DFT results

tetragonal MgSc<sub>2</sub>Zn (space group P4/mmm, no. 123), (110) slab, 7.0 Å thick / HISS / vacuum work function: 3.7 eV
HfPtPdCu (space group I-4m2), (100) surface, 9.9 Å film / DFT (PBEsol) / vacuum work function: 4.5 eV
cubic ScPtPdIn (space group F-43m, no. 216), (110) slab, 4.6 Å thick / r2SCAN meta-GGA / vacuum work function: 3.9 eV
Zr6PdIn (space group I4/mmm), (100) surface, 11.0 Å film / HSE12s / vacuum work function: 3.8 eV
tetragonal In<sub>8</sub>Sn (space group I4/mmm, no. 139), (110) slab, 20.4 Å thick / r2SCAN meta-GGA / vacuum work function: 4.1 eV
BaAg4Sb2 (space group P42/mnm), (100) surface, 8.5 Å film / WC / vacuum work function: 4.1 eV
monoclinic Si<sub>3</sub>C<sub>2</sub>Ge (space group Cm, no. 8), (010) slab, 9.3 Å thick / DFT-LDA / vacuum work function: 4.6 eV
tetragonal Rh<sub>5</sub>Al (space group P4/mmm, no. 123), (110) slab, 7.7 Å thick / HSE06 hybrid DFT / vacuum work function: 5.1 eV